Calculated properties

With DFT (PBEsol), we obtain for the band of the symmetric Si-Cl stretch of Cl bonded to Si (mixed with the Si-Si stretch of SiH bonded to two Cl and Si; one mode per cell) at the reacting site after the step SiHCl3(g) → SiHCl2* + Cl* (at two neighbouring top atoms (bare Si and bare Si)) on otherwise H-covered Si(111) (1.2 nm² cell) (remark: not checked against measurements; the product may have lower forms) an infrared intensity (per cell, field normal to the surface) of 27 km/mol. With r2SCAN+rVV10, we obtain for the band of the scissor of AsH2 bonded to Ge (one mode per cell) at the reacting site after the step AsH3(g) + H* → AsH2* + H2(g) (at a surface Ge atom) on Ge(111) with an adlayer of H (cell covering 1.2 square nanometres) (remark: not checked against measurements; the product may have lower forms) an infrared intensity (per cell, field normal to the surface) of 1.0 km/mol. Calculations on the band of the rock of CH3 bonded to Al and Ir (the lower in wavenumber of 2 such; one mode per cell) at the reacting site before the step Cl* + AlMe2* → AlMe2Cl (earlier: AlMe2Cl monomer dissociates at its bond to Cl) on pristine Ir(111) (cell covering 1.0 square nanometres) with DFT (PBEsol) (remark: not checked against measurements) yield an infrared intensity (per cell, field normal to the surface) of 23 km/mol. Calculations on the band of the bend of OH bonded to Ga and Mo (the higher in wavenumber of 2 such; one mode per cell) at the reacting site after the step O-H* + MoO2Cl2 → O-MoO2Cl* + HCl on amorphous InGaZnO<sub>4</sub> surface carrying 6.9 × 10¹⁴ OH/cm² (cell covering 1.2 square nanometres) with DFT (PBEsol) (remark: not checked against measurements; one small patch, and a learned potential made the glass; the product may have lower forms) yield an infrared intensity (per cell, field normal to the surface) of 10 km/mol. With r2SCAN+rVV10, we obtain for the band of the symmetric Ru-F stretch of F bonded to three Ru (one mode per cell) at the reacting site before the step WF5* → WF4* + F* (earlier: WF6 dissociates at its bond to F) on pristine Ru(0001) (cell covering 1.0 square nanometres) (remark: not checked against measurements) an infrared intensity (per cell, field normal to the surface) of 6.1 km/mol. With DFT (PBEsol), we obtain for the band of the bend of OH bonded to Hf and Ti (one mode per cell) at the reacting site after the step Hf-O-H* + TiCl4 → Hf-O-TiCl3* + HCl (earlier: HfCl4 binds at O-H and loses Cl as HCl, then H2O replaces the grafted group's Cl with OH, releasing HCl (three times)) on α-cristobalite SiO2(101) with 4.9 single silanols per nm² (1.6 nm² cell) (remark: not checked against measurements; the product may have lower forms; rough, from few k-points) an infrared intensity (per cell, summed over both in-plane directions) of 710 km/mol. With DFT (PBEsol), we obtain for the band of the Hf-Cl stretch of Cl bonded to Hf (one mode per cell) at the reacting site before the step O-H* + O-HfCl3* → (O)2HfCl2* + HCl (earlier: HfCl4 binds at O-H and loses Cl as HCl) on hydroxylated monoclinic ZrO2(-111), with 4.5 bridging OH per nm² (1.3 nm² cell) (remark: not checked against measurements; less sure, as it couples to atoms that were held; rough, from few k-points) an infrared intensity (per cell, summed over both in-plane directions) of 98 km/mol. With rev-vdW-DF2, we obtain for the band of the Si-O stretch of O bonded to two Al and Si (one mode per cell) at the reacting site after the step O-H* + O-SiMe2(NMe2)* → (O)2SiMe2* + HNMe2 (earlier: SiMe2(NMe2)2 binds at O-H and loses NMe2 as HNMe2) on hydroxylated α-Al<sub>2</sub>O<sub>3</sub>(0001) surface with 15.3 bridging OH groups per nm² (cell covering 1.4 square nanometres) (remark: not checked against measurements; the product may have lower forms) an infrared intensity (per cell, field normal to the surface) of 130 km/mol.